* CoAu2Pd [P4/mmm]: DFT-PBEsol stiffness matrix element C12 157.3 GPa, stiffness matrix element C13 175.1 GPa, stiffness matrix element C33 218.8 GPa, stiffness matrix element C44 90.07 GPa, maximum site-projected spin moment 1.827 Bohr magnetons, magnetocrystalline anisotropy energy E_MCA (positive favors an easy axis) -0.083 meV atom⁻¹